Calculated properties

Crystal, System, Method, Remark, Result
reaction RuCp2* + H* → Ru(Cp)* + CpH* on Ru(0001) precovered with 10.1 H per nm², surface cell area 1.59 nm², harmonic transition-state theory on RPBE//rev-vdW-DF2, "the search may have missed a lower arrangement of the layer; the path may rise further; only an estimate, as no saddle converged; may be too fast, as any rise to the separated fragments isn't counted", "log10 of the forward rate constant in s⁻¹ (200 °C, per site at unit coverages) -4.0; log10 of the forward rate constant in s⁻¹ (300 °C, per site at unit coverages) -1.0; log10 of the forward rate constant in s⁻¹ (400 °C, per site at unit coverages) 1.2"
BHF(ads) → BH(ads) + F(ads) on the Mo(110) surface, -, harmonic transition-state theory on rev-vdW-DF2, this method missed its lab check on barriers, "log10 of the forward rate constant in s⁻¹ (200 °C) 0.6; log10 of the forward rate constant in s⁻¹ (300 °C) 2.7; log10 of the forward rate constant in s⁻¹ (400 °C) 4.2; log10 of the backward rate constant in s⁻¹ (300 °C, per site at unit coverages) 4.0"